Compound & Case & Functional & Ga–H distance (center to ligand) [Å] & R_Ga–N [Å] & H–Ga–N valence angle [degrees] \\
\hline
gaseous GaH(NH3) & name: amminehydridogallium & ωB97X-D3(BJ) & 1.691 & 2.421 & 81 \\
gaseous GaH(NH3)⁺ & doublet, cation of: amminehydridogallium & ωB97X-D3(BJ) & 1.581 & 2.105 & 106 \\